Simulation summary

## wurtzite AlN [P63mc], C on N's site next to Sc on Al's site, charge 0, spin 1/2, about C3v symmetry, nucleus: N with 4 Al at 1.90 to 1.93 Å, 5.13 Å from the atom with the most spin
r²SCAN on HSE06 geometries results
e²Qq/h (¹⁴N): 0.31 MHz
atomic spin population (Voronoi partitioning): 0.004 electrons